GeSb2SeTe3 (R3m), sheet, 1 layer / rev-vdW-DF2 (remark: doubtful) / EA: 5.03 eV
GeSi₂C₂Sn (Cm), neutral V_C defect (next to 3 Si and 1 Sn), supercell size: 36 atoms, reference: pure elements / PET-MAD-S 1.6 (machine-learned potential) / energy of formation: 1.76 eV
WMoSi4 (C2/m), (100) surface, 3.9 Å film / PBEsol / average distance from each atom to its closest neighbor: 2.491 Å / extent of the slab's atomic coordinates along the surface normal: 2.451 Å / separation of the closest pair of atoms: 2.451 Å
Co₅ZnO₈ (F4̄3m) / RPBE / magnetic moment: 0.21 Bohr magnetons per atom
delta-titanium hydride (Fm3̄m), (111) surface plane, film 12.8 angstroms in thickness / PW91 (remark: doubtful: it includes the strain energy of another functional's geometry) / surface energy: 1.28 J/m2
Ca₂PbF₆ (P3̄m1) / PBE / a: 4.017 Å / lattice parameter c: 9.840 Å / ρ_calc: 4.846 g/cm3 / average distance from each atom to its closest neighbor: 2.387 Å / separation of the closest pair of atoms: 2.330 Å
ordered Cd₀.₈Zn₀.₂Te (R3m), (112̄0) surface plane, film 4.5 angstroms in thickness / PBEsol / surface energy: 0.23 J/m2
GaAl₃B₂N₆ (Cm), neutral Alᵢ defect, supercell size: 36 atoms, reference: pure elements / PW91 (remark: doubtful: it includes the strain energy of another functional's geometry) / energy of formation: 1.94 eV